Within r2SCAN, In1 K1 O2 (R-3m) is found to have a calculated band gap of 2.84 eV.
Cd2 Ge3 Se2 Sn1 Te4 (R3m) was studied in r2SCANh, where its calculated band gap equals 1.23 eV.
Within G0W0 with spin-orbit coupling, ordered Sn0.5Ge0.5S2 (I-42m) is found to have a calculated band gap of 2.44 eV.
Ga1 In1 O3 (R3c) was studied in HSE06, where its calculated band gap equals 3.43 eV. In the lab, Ga1 In1 O3 (β-Ga2O3 type, C2/m) shows a band gap of 3.3 eV (approximate).
Within HSE06, Ca1 Na2 Nb2 O8 Ta2 (Amm2) is found to have a calculated band gap of 2.09 eV.
Within HSE06, Al2TeO6 (Pbcn) is found to have a calculated band gap of 4.46 eV.
cubic PbZrO3 (Pm-3m) was studied in r2SCANh, where its calculated band gap equals 3.52 eV.
Pb2GaSbSe5 (Pnma) was studied in r2SCAN, where its calculated band gap equals 1.69 eV.
ordered Ga0.2Al0.8N (R3m) was studied in HSE06, where its calculated band gap equals 4.66 eV.
Within HSE06, Tl12GeO4(TeO3)4 (I-43m) is found to have a calculated band gap of 2.68 eV.
S1 Te8 (C2) was studied in HSE06, where its calculated band gap equals 1.06 eV.
Ag2 Se3 Zn2 (I-4m2) was studied in HSE06, where its calculated band gap equals 0.78 eV.